Formula & Symmetry & System & Theory & Result \\
\hline
trigonal Te (0001) surface & P3₂21 & 11.9 Å thick film & PET-OMat-S (machine-learned potential) & surface energy 0.33 J/m² \\
Ga₂SeS & - & neutral S on the Se site (SSe) in a sheet, simulation box of 48 atoms & AM05 & electron affinity 3.53 eV \\
MgSnCTe & - & (11-20) film, about 8 Å thick (on the ordered crystal's own axes) & revPBE+D3(BJ) & electron affinity 4.23 eV \\
chalcopyrite ZnSiAs₂ (110) surface & I4̄2d & 5.9 Å thick film & DFT-PBEsol & ionization potential 5.22 eV \\
Ni₃Al₄ (001) surface & C2/m & 9.1 Å thick film & vdW-DF-cx & theoretical band gap 0.00 eV \\
RuCoSi₂ (110) surface & P4/mmm & 8.2 Å thick film & DFT-PBEsol & work function 4.80 eV \\
MgCdO2 & P4/mmm & - & CHGNet 0.3.0 (machine-learned potential) & bulk modulus 146 GPa \\
TiIrSi₂ & P2₁/m & - & DFT-PBEsol & energy of formation -0.69 eV per atom \\